reidite (ZrSiO₄), (001) surface by r2SCAN → specific surface energy 1.1 J/m2
Li4Pt3Si (space group R32), (11-20) surface by r2SCAN → specific surface energy 1.0 J/m2
Ir₃Zn₂Si (space group P3̄m1), (112̄0) surface by r2SCAN → specific surface energy 1.9 J/m2
stannite Cu2ZnSiTe4 (space group I-42m), (103) surface by r²SCAN+rVV10 → specific surface energy 0.6 J/m2
Fe₆Ga (space group C2/m), (203) surface by r2SCAN → specific surface energy 2.3 J/m2
Al₂Si₂O₇ (space group C2/c), (111̄) surface by r²SCAN+rVV10 → specific surface energy 1.3 J/m2
Sr3CdS4 (space group Pmmm), (101) surface by r2SCAN → specific surface energy 0.6 J/m2
Hf₂Co₁₇ (space group R3̄m), (112̄3) surface by r2SCAN → specific surface energy 2.5 J/m2